Simulation summary

When D022 TiAl3 is calculated with LDA, the volume is 15.0 Å³ per atom.

When Cs2NaAlCl6 (Fm-3m, #225) (-2% isotropic strain within the (001) plane) is calculated with PBE+D3(BJ), the volume is 26.3 Å³ per atom.